Simulation summary

| Compound | Symmetry | Case | Method | Volume [Å³/atom] |
|---|---|---|---|---|
| orthorhombic Ta$_2$CN | Imm2, orthorhombic | Imm2 order with 75% unlike pairs | MACE-MPA-0 (machine-learned potential) | 11.3 |
| hexagonal SrIn$_2$As$_2$ | P6$_3$/mmc, hexagonal | -3.6% uniaxial strain along [11-20] | DFT-LDA | 26.8 |